Simulation summary

Task: estimate the r²SCAN result for wurtz-kesterite Li2CoSnS4.
Answer: largest spin moment within a sphere 2.37 μB and best other order less best altermagnet -1.3 meV per magnetic atom

Q: What does r2SCAN+rVV10 give for triclinic C17H9ClN2O2 (P-1)?
A: The field gradient Vzz (Cl) is 34.8 ×10²¹ V/m², the field gradient's asymmetry (Cl) is 0.16, the quadrupole coupling size (Cl) is 68.7 MHz and the highest NQR line (Cl) is 34.5 MHz.

Q: What does r2SCAN+rVV10 give for rhombohedral I6 In2 K1 Pu1 (R3)?
A: The magnetisation is 0.13 T.

Q: What does HSE06 give for Ca2Pd3O8 (C2/m)?
A: The theoretical least direct gap is 2.97 eV and the theoretical band gap with spin-orbit coupling is 2.82 eV.

Q: What does r²SCAN give for tetragonal Al1 Co2 Ge1 (P4/mmm)?
A: The colour CIELAB (L*) is 71, the colour CIELAB (a*) is -2, the colour CIELAB (b*) is -3 and the colour CIELAB (C*) is 4.

Task: estimate the r2SCAN+rVV10 result for rhombohedral Br6 Cs1 In2 Y1 (R3).
Answer: theoretical band gap 3.33 eV

Q: What does r2SCAN+rVV10 give for K2MgHfTe4 (P2/m)?
A: The mean electron mass is 0.44 m_e.

Q: What does r²SCAN give for monoclinic Mo1 Ta7 (C2/m)?
A: The states at Fermi level with spin-orbit coupling is 1.04 per eV per atom.

Q: What does r²SCAN give for RhAuZn6 (Fmmm)?
A: The mean Bader charge (Rh) is -0.61 e, the mean Bader charge (Au) is -0.76 e and the mean Bader charge (Zn) is 0.23 e.

Task: estimate the r²SCAN result for orthorhombic Cu4 Nb1 Ti1 (Immm).
Answer: states at the Fermi level 0.40 per eV per atom

Q: What does r²SCAN give for triclinic Mo1 Nb2 Ta4 (P-1)?
A: The nearest neighbours (Ta–Mo) is 2.76 Å and the nearest neighbours (Nb–Nb) is 2.77 Å.

Q: What does r²SCAN give for orthorhombic La5 Ru1 Zn2 (Pbam)?
A: The plasma frequency is 2.08 eV, the rms Fermi velocity is 2.25 ×10⁵ m/s, the resistivity times mean free path is 27.3 ×10⁻¹⁶ Ω m², the lowest plasma frequency is 1.74 eV, the highest plasma frequency is 2.59 eV and the resistivity times mean free path along best axis is 18.1 ×10⁻¹⁶ Ω m².